At the r2SCAN level, a Ga atom (bonded to 4 O; 3.60 Å from the defect) at interstitial H (charge +1; as a hydroxyl; nearest metals Zn at 2.5 Å, Zn at 2.5 Å, In at 2.8 Å, Zn at 3.4 Å and In at 3.5 Å) in low-density amorphous structure of InGaZnO4 at 5.53 grams per cubic centimetre (remark: such values missed their lab check; a learned potential made the glass) shows a ⁷¹Ga quadrupolar coupling constant C_Q of -22.3 MHz and an EFG asymmetry parameter η of 0.87.